Sr2Rh12Si7 (space group P-6, #174) by r2SCAN -> Sr-4d N(E_F) per eV per Sr atom 0.22, Rh-4d N(E_F) per eV per Rh atom 0.57, Si-3p N(E_F) per eV per Si atom 0.25
Ba4Ag3Au (space group Pmm2, #25) by r2SCAN -> Ba-5d N(E_F) per eV per Ba atom 0.99, Ag-4d N(E_F) per eV per Ag atom 0.028, Au-5d N(E_F) per eV per Au atom 0.042
La2ScRh4Sb3 (space group P-4m2, #115) by r2SCAN -> La-5d N(E_F) per eV per La atom 0.76, La-4f N(E_F) per eV per La atom 0.089, Sc-3d N(E_F) per eV per Sc atom 0.79, Rh-4d N(E_F) per eV per Rh atom 0.51, Sb-5s N(E_F) per eV per Sb atom 0.025, Sb-5p N(E_F) per eV per Sb atom 0.37
Mg5TiRh6 (space group Cmmm, #65) by r2SCAN -> Ti-3d N(E_F) per eV per Ti atom 0.41, Rh-4d N(E_F) per eV per Rh atom 0.44
ScV2Al20 (space group Fd-3m, #227) by r2SCAN -> Sc-3d N(E_F) per eV per Sc atom 0.70, V-3d N(E_F) per eV per V atom 0.72, Al-3p N(E_F) per eV per Al atom 0.16
Sn4SbSe3 (space group I4/mmm) by r2SCAN+rVV10 -> Sn-5s N(E_F) per eV per Sn atom 0.13, Sn-5p N(E_F) per eV per Sn atom 0.19, Sb-5s N(E_F) per eV per Sb atom 0.057, Sb-5p N(E_F) per eV per Sb atom 0.63, Se-4p N(E_F) per eV per Se atom 0.14
YCu4P2 (space group P42/mnm, #136) by r2SCAN -> Y-4d N(E_F) per eV per Y atom 0.58, Cu-3d N(E_F) per eV per Cu atom 0.075, P-3p N(E_F) per eV per P atom 0.15
Au4In3Sn3 (space group Cm, #8) by r2SCAN -> Au-5d N(E_F) per eV per Au atom 0.086, In-5s N(E_F) per eV per In atom 0.11, In-5p N(E_F) per eV per In atom 0.26, Sn-5s N(E_F) per eV per Sn atom 0.089, Sn-5p N(E_F) per eV per Sn atom 0.37